First-principles data

Crystal; Symmetry; Case; Theory; Result
tetragonal Li5PS; P4/mmm, no. 123; C(P) defect, 1 out of 8; HSE06; "calculated widest gap near the Fermi level 1.310 eV; calculated gap between filled and empty levels 0.000 eV; net spin moment of the cell 1 μB; largest spin moment on one atom 0.309 μB"
Cd2SnS2Se; P3m1; neutral Se-on-S antisite (next to 6 Cd), 24-atom cell; rev-vdW-DF2; calculated gap between filled and empty levels 0.000 eV